Simulation summary

* Fr2ThO3 [C2/m]: r2SCAN electron band mass 0.37 m0
* TmVO4 [I41/a]: r2SCAN electron band mass 2.80 m0